Task: estimate the r²SCAN result for sulfur on the arsenic site (S_As) in Rb2GeAs2 (space group Ibam) (1 out of 12).
Answer: net spin moment of the cell 1 μB and largest spin moment on one atom 0.186 μB

Q: What does TM give for Cr substituting for Ag in AgNCO (space group Cmcm) (1 in 8) (remark: doubtful: the moment doesn't fit the electron count, so bands are partly filled on this k-mesh)?
A: The net spin moment of the cell is 4.779 μB and the largest spin moment on one atom is 3.853 μB.

Q: What does TASK give for bromine on the oxygen site (Br_O) (site 1 of 2) in SiO2 (space group P6322) (1 out of 24)?
A: The net spin moment of the cell is 1.002 μB and the largest spin moment on one atom is 0.222 μB.

Q: What does r²SCAN give for iron on the rhodium site (Fe_Rh) in full-Heusler Ga2RhLi (1 out of 8) (remark: doubtful)?
A: The net spin moment of the cell is 1.912 μB.

Task: estimate the rVV10 result for antimony on the tin site (Sb_Sn) (site 2 of 4) in Sn4VS3Se7 (space group P3m1) (1 out of 12) (remark: doubtful: the cells may differ in a second way, such as a distortion that only some of them made, so their differences needn't come from the stated change).
Answer: net spin moment of the cell 3.198 μB

Task: estimate the PBEsol result for phosphorus on the selenium site (P_Se) (next to 3 Cd and 1 Zn) in Zn5Cd3S5Se3 (space group Pm) (1 out of 6) (remark: doubtful).
Answer: net spin moment of the cell 0.102 μB and largest spin moment on one atom 0.026 μB

Q: What does PBEsol give for Ag substituting for Ga in zinc-blende GaN (space group F-43m) (1 in 16)?
A: The net spin moment of the cell is 2 μB and the largest spin moment on one atom is 0.366 μB.

Task: estimate the AK13 result for rhodium on the magnesium site (Rh_Mg) in MgSiO3 ilmenite (1 out of 14).
Answer: net spin moment of the cell 0.998 μB

Task: estimate the r²SCAN result for neutral antisite molybdenum on the selenium sublattice (Mo_Se) (site 1 of 2) in Mo2SSe2Te (space group P-6m2) (36-atom host supercell) (remark: doubtful: the moment doesn't fit the electron count, so bands are partly filled on this k-mesh).
Answer: net spin moment of the cell 1.375 μB and largest spin moment on one atom 1.046 μB

Q: What does TM give for In substituting for Sn (site 1 of 2) in TiSn2PtSe8 (space group P3m1) (1 in 6) (remark: doubtful)?
A: The net spin moment of the cell is 0.127 μB and the largest spin moment on one atom is 0.041 μB.

Q: What does r²SCAN give for Zn substituting for Al in In5AlN5As (space group P3m1) (1 in 4) (remark: doubtful: the moment doesn't fit the electron count, so bands are partly filled on this k-mesh)?
A: The net spin moment of the cell is 0.553 μB and the largest spin moment on one atom is 0.028 μB.

Task: estimate the r²SCAN result for zirconium on the yttrium site (Zr_Y) in BiCu2YO2Se2 (space group P4mm) (1 out of 4) (remark: doubtful: the moment doesn't fit the electron count, so bands are partly filled on this k-mesh).
Answer: net spin moment of the cell 0.778 μB and largest spin moment on one atom 0.300 μB

Task: estimate the r²SCAN result for mercury on the gallium site (Hg_Ga) (site 2 of 2) in Ga2MnS2Se2 (space group P1) (1 out of 10).
Answer: net spin moment of the cell 24 μB and largest spin moment on one atom 4.363 μB

Task: estimate the r²SCAN result for a neutral Fe-on-Mn antisite in Mn2Cr3FeO8 (space group R-3m) (28-atom cell) (remark: doubtful: the moment doesn't fit the electron count, so bands are partly filled on this k-mesh).
Answer: net spin moment of the cell 7.978 μB and largest spin moment on one atom 4.081 μB

Task: estimate the vdW-DF-cx result for the neutral silicon vacancy (V_Si) (site 6 of 6) in ordered Sn0.1Ge0.3Si0.6 (space group Cm) (30-atom host supercell) (remark: doubtful: the moment doesn't fit the electron count, so bands are partly filled on this k-mesh).
Answer: net spin moment of the cell 0.620 μB and largest spin moment on one atom 0.125 μB

Q: What does r2SCAN+D4 give for the neutral cesium vacancy (V_Cs) (site 1 of 2) in ThBaCs2S4 (space group P2/m) (32-atom host supercell) (remark: doubtful)?
A: The net spin moment of the cell is 0.325 μB and the largest spin moment on one atom is 0.030 μB.

Task: estimate the r2SCAN+rVV10 result for neutral antisite cobalt on the strontium sublattice (Co_Sr) in CoSr2Ge2O7 (space group P-421m) (48-atom host supercell).
Answer: net spin moment of the cell 15 μB and largest spin moment on one atom 2.560 μB

Q: What does WC give for Zn substituting for B in CrGaB₂O₆ (space group No. 148) (1 in every 8 substituted)?
A: The net spin moment of the cell is 11 μB and the largest spin moment on one atom is 2.629 μB.

Q: What does mTASK give for Ta substituting for Zn in chalcopyrite ZnGeAs2 (space group I-42d) (1 in 8) (remark: doubtful: the moment doesn't fit the electron count, so bands are partly filled on this k-mesh)?
A: The net spin moment of the cell is 1.684 μB and the largest spin moment on one atom is 1.082 μB.

Q: What does PBEsol give for the neutral copper vacancy (V_Cu) in InCuSrSe3 (space group P21/m) (24-atom host supercell) (remark: doubtful)?
A: The net spin moment of the cell is 0.255 μB and the largest spin moment on one atom is 0.034 μB.

Q: What does r²SCAN give for thallium on the tin site (Tl_Sn) in SnRbCl3 (space group R-3) (doped with 12.5% thallium)?
A: The net spin moment of the cell is 1 μB and the largest spin moment on one atom is 0.074 μB.

Q: What does AM05 give for the neutral molybdenum vacancy (V_Mo) (site 1 of 2) in MoLa3O6 (space group R-3) (40-atom host supercell) (remark: not the ground state)?
A: The net spin moment of the cell is 6 μB and the largest spin moment on one atom is 1.981 μB.

Task: estimate the r2SCANh result for V substituting for Zn in rock-salt ZnO (space group Fm-3m) (12.5% V).
Answer: net spin moment of the cell 2.996 μB and largest spin moment on one atom 2.636 μB

Task: estimate the HISS result for a neutral W-on-Cr antisite in W5CrN6 (space group P3m1) (48-atom cell).
Answer: net spin moment of the cell 9.222 μB and largest spin moment on one atom 2.101 μB